Simulation summary

A surface Zr atom (bonded to 6 O, and to N of the adsorbate; 1.6 Å below the adsorbate-free surface's top heavy atom) beside intact adsorbed SiH2(NHtBu)2 on hydroxylated monoclinic ZrO2(-111), with 4.5 bridging OH per nm² (coverage 0.75 per nm²) was studied in HSE06 ΔSCF on r2SCAN+rVV10 geometries (remark: its lab check passed, but had no case like this; its calibration, in a metal, may not carry over; a bond of the surface opens; less sure for a transition metal in a compound), where its BE(Zr 3d5/2) relative to E_vac of the surface prior to adsorption (single-line experimental calibration) equals 185.94 eV.